According to AMSET without the carriers' screening of phonons (r2SCAN's bands fitted to HSE06's, with spin-orbit coupling), AgInTeSe (I212121) (temperature: 300, bands: hse06, carriers: electrons, doping: 19) has an AMSET thermopower at n = 10¹⁹ cm⁻³ and T = 300 K of -72 uV/K, a maximum n-type power factor at 300 K (AMSET) of 4.3 μW/(cm K²), a maximum n-type power factor along the best axis at 300 K (AMSET) of 4.5 μW/(cm K²), a ratio of the maximum n-type power factor along the best axis to the worst-axis power factor at the same carrier concentration (AMSET, 300 K) of 1.1 and a maximum n-type thermoelectric figure of merit at 300 K for an assumed κL of 0.12.
According to AMSET (r2SCAN's bands fitted to HSE06's, with spin-orbit coupling), Mg4GeSi (R-3m) (temperature: 300, bands: hse06, carriers: electrons, doping: 19) has an AMSET thermopower at n = 10¹⁹ cm⁻³ and T = 300 K of -217 uV/K, a maximum n-type power factor at 300 K (AMSET) of 32.1 μW/(cm K²), a maximum n-type power factor along the best axis at 300 K (AMSET) of 32.5 μW/(cm K²), a ratio of the maximum n-type power factor along the best axis to the worst-axis power factor at the same carrier concentration (AMSET, 300 K) of 1.0 and a maximum n-type thermoelectric figure of merit at 300 K for an assumed κL of 0.61.
According to AMSET (r2SCAN's bands fitted to HSE06's, with spin-orbit coupling), Sc4C3 (I-43d) (temperature: 300, bands: hse06, carriers: electrons, doping: 19) has an AMSET thermopower at n = 10¹⁹ cm⁻³ and T = 300 K of -244 uV/K, a maximum n-type power factor at 300 K (AMSET) of 33.1 μW/(cm K²), a maximum n-type power factor along the best axis at 300 K (AMSET) of 33.1 μW/(cm K²), a ratio of the maximum n-type power factor along the best axis to the worst-axis power factor at the same carrier concentration (AMSET, 300 K) of 1.0 and a maximum n-type thermoelectric figure of merit at 300 K for an assumed κL of 0.64.
According to AMSET without the carriers' screening of phonons (r2SCAN's bands fitted to HSE06's, with spin-orbit coupling), Nb2Ni3Se8 (Pbam) (temperature: 300, bands: hse06, carriers: electrons, doping: 19) has an AMSET thermopower at n = 10¹⁹ cm⁻³ and T = 300 K of -247 uV/K, a maximum n-type power factor at 300 K (AMSET) of 31.2 μW/(cm K²), a maximum n-type power factor along the best axis at 300 K (AMSET) of 98.2 μW/(cm K²), a ratio of the maximum n-type power factor along the best axis to the worst-axis power factor at the same carrier concentration (AMSET, 300 K) of 20.7 and a maximum n-type thermoelectric figure of merit at 300 K for an assumed κL of 0.44.
At the AMSET without the carriers' screening of phonons (r2SCAN's bands fitted to HSE06's, with spin-orbit coupling) level, CuHg2AlTe4 (I-4) (temperature: 300, bands: hse06, carriers: electrons, doping: 19) shows an AMSET thermopower at n = 10¹⁹ cm⁻³ and T = 300 K of -61 uV/K, a maximum n-type power factor at 300 K (AMSET) of 3.6 μW/(cm K²), a maximum n-type power factor along the best axis at 300 K (AMSET) of 3.7 μW/(cm K²), a ratio of the maximum n-type power factor along the best axis to the worst-axis power factor at the same carrier concentration (AMSET, 300 K) of 1.1 and a maximum n-type thermoelectric figure of merit at 300 K for an assumed κL of 0.10.
At the AMSET without the carriers' screening of phonons (r2SCAN's bands fitted to HSE06's, with spin-orbit coupling) level, trigonal Te (P3121) shows an AMSET thermopower at n = 10¹⁹ cm⁻³ and T = 300 K of -100 uV/K, a 1/τ_POP (electrons, pure crystal, 300 K) of 5.5 per ps and a POP share of the total electron scattering rate at 300 K (pure crystal) of 75 %.
According to AMSET in r2SCAN with spin-orbit coupling, Bi2OS2 (P4/nmm) (temperature: 300, carriers: electrons, doping: 19) has an AMSET thermopower at n = 10¹⁹ cm⁻³ and T = 300 K of -250 uV/K.
At the AMSET without the carriers' screening of phonons (r2SCAN's bands fitted to HSE06's, with spin-orbit coupling) level, Nb2Te9 (P-1) shows an AMSET thermopower at n = 10¹⁹ cm⁻³ and T = 300 K of -379 uV/K, a 1/τ_POP (electrons, pure crystal, 300 K) of 40.8 per ps and a POP share of the total electron scattering rate at 300 K (pure crystal) of 80 %.
According to AMSET without the carriers' screening of phonons (r2SCAN's bands fitted to HSE06's, with spin-orbit coupling), CdAlAsSe (R3m) (temperature: 300, bands: hse06, carriers: electrons, doping: 19) has an AMSET thermopower at n = 10¹⁹ cm⁻³ and T = 300 K of -90 uV/K, a maximum n-type power factor at 300 K (AMSET) of 3.8 μW/(cm K²), a maximum n-type power factor along the best axis at 300 K (AMSET) of 4.2 μW/(cm K²), a ratio of the maximum n-type power factor along the best axis to the worst-axis power factor at the same carrier concentration (AMSET, 300 K) of 1.2 and a maximum n-type thermoelectric figure of merit at 300 K for an assumed κL of 0.10.
According to AMSET without the carriers' screening of phonons (r2SCAN's bands fitted to HSE06's, with spin-orbit coupling), chalcopyrite CuGaTe2 (temperature: 300, bands: hse06, carriers: electrons, doping: 19) has an AMSET thermopower at n = 10¹⁹ cm⁻³ and T = 300 K of -156 uV/K.
According to AMSET without the carriers' screening of phonons (r2SCAN's bands fitted to HSE06's, without spin-orbit coupling), Bi2In4Se9 (P-3c1) (temperature: 300, bands: hse06, carriers: electrons, doping: 19) has an AMSET thermopower at n = 10¹⁹ cm⁻³ and T = 300 K of -130 uV/K, a maximum n-type power factor at 300 K (AMSET) of 3.0 μW/(cm K²), a maximum n-type power factor along the best axis at 300 K (AMSET) of 4.4 μW/(cm K²), a ratio of the maximum n-type power factor along the best axis to the worst-axis power factor at the same carrier concentration (AMSET, 300 K) of 11.9 and a maximum n-type thermoelectric figure of merit at 300 K for an assumed κL of 0.08.
According to AMSET (r2SCAN's bands fitted to HSE06's, without spin-orbit coupling), Mg2ZnO3 (P-3m1) (temperature: 300, bands: hse06, carriers: electrons, doping: 19) has an AMSET thermopower at n = 10¹⁹ cm⁻³ and T = 300 K of -128 uV/K, a maximum n-type power factor at 300 K (AMSET) of 3.4 μW/(cm K²), a maximum n-type power factor along the best axis at 300 K (AMSET) of 3.4 μW/(cm K²), a ratio of the maximum n-type power factor along the best axis to the worst-axis power factor at the same carrier concentration (AMSET, 300 K) of 1.0 and a maximum n-type thermoelectric figure of merit at 300 K for an assumed κL of 0.10.